DFT results

PBE+U run on O6Sr2TiZr (P4/mmm, tetragonal), using the Sr2HfZrO6 cell parameters finished: calculated VBM–CBM gap = 2.1 eV
DFT (r2SCAN) run on Cd6S2Se3Te (P2, monoclinic) finished: density = 6.015 g/cm^3, ⟨d_NN⟩ = 2.630 Å, unit-cell parameter a = 7.386 Å, length of lattice vector b = 4.177 Å, lattice parameter c = 9.871 Å, conventional-cell β = 90.15 degrees